Computed values

According to HISS, an O vacancy with added H near the interface of amorphous Al2O3 on amorphous SiO2 (2.6 Å into the amorphous Al2O3 from interface 1) (remark: one site in one model; a metastable level in HSE06; the passivant doesn't stay bonded at the defect; includes a wider rearrangement of the stack; its depth differs with its charge; the same calculation in HSE06 missed its lab check) has a (+3/+2) charge transition level above the VBM of amorphous Al2O3 of 5.31 eV.